Calculated properties

1. WMoTe4 in Cmm2, #35, 2D sheet, 3 layers: r2SCAN+rVV10 ionization potential 4.98 eV
2. TiIrGe(11-20) in P-6m2, #187, 6.4 Å film: PBEsol surface energy 2.16 J/m^2
3. MnAl (manganese aluminum) in P4/mmm, #123, nickel replacing manganese, 12.5% Ni: r2SCAN DOS within ~0.4 eV of EF 0.503 states/eV per atom, spin polarization near EF -33.42 %, total spin magnetic moment of the cell 17.41 Bohr magnetons, max. atomic spin moment ms 2.714 Bohr magnetons
4. Rh3Pt4Pd in C2/m, #12, ruthenium replacing rhodium (next to 8 Pt and 4 Rh), 1 in 12: PBEsol DOS within ~0.4 eV of EF 1.540 states/eV per atom
5. Mg2YBiO6 in R3, #146, antimony replacing bismuth, 1 in 4: HSE06 (remark: doubtful: it includes the strain energy of another functional's geometry) energy of substitution -2.63 eV
6. ScW5 in C2/m: r2SCAN+rVV10 DOS within ~0.4 eV of EF 0.663 states/eV per atom
7. V2FeNi3Zn6 in I4mm, #107: SevenNet-l3i5 (machine-learned potential) formation energy per atom -0.10 eV/atom
8. HfPd4In3 in I4/mmm, #139, neutral palladium-on-hafnium antisite, 32-atom cell: r2SCAN avg. 1NN radial relaxation around the defect (+ outward, − inward) 0.081 Å, max. displacement of host atoms 0.160 Å